Compound & Space group & Theory & Conduction-band effective mass [m_0] & measured \\
\hline
Na$_2$Y(CO$_3$)$_2$(OH) & C2/c, no. 15 & r2SCAN+rVV10 & 2.10 & - \\
RbCuZrS3 & Cmcm & r2SCAN & 0.92 & - \\
Fr1 Np1 S2 & P6$_3$/mmc, no. 194 & r2SCAN+rVV10 & 0.49 & - \\
Ba3 Cu4 O20 Sr1 Y8 & Pm, no. 6 & r2SCAN & 10.00 & - \\
54R-ZnS & - & r2SCAN & 0.22 & ZnS (phase not stated): electron mass 0.28 m_e (300 K) \\
C23H30O9 & P1 & r2SCAN+rVV10 & 48.00 & - \\
C14H12ClNO2 & P-1 & r2SCAN+rVV10 & 13.00 & - \\
Y3RuO7 & Amm2 & r2SCAN & 0.96 & - \\
Hg1 Lu1 Rb1 S3 & Cmcm, no. 63 & r2SCAN+rVV10 & 0.38 & - \\
Fe1 Fr2 Se2 & Ibam, no. 72 & r2SCAN+rVV10 & 5.30 & - \\
Co3 Cu3 O16 Te2 & P1, no. 1 & r2SCAN+U & 2.60 & - \\
C$_{40}$H$_{24}$F$_4$N$_2$O$_8$Rh$_2$ & P$\bar{1}$, no. 2 & r2SCAN+rVV10 & 3.10 & - \\
Mg2SiTe4 & I-42m & r2SCAN+rVV10 & 0.67 & - \\
C9H10BrIO & P-1 & r2SCAN+rVV10 & 14.00 & - \\
C18H12Br2O2 & P21 & r2SCAN+rVV10 & 3.30 & - \\
Br6 Li2 Mn1 & P$\bar{3}$1m, no. 162 & r2SCAN+U+rVV10 & 2.70 & - \\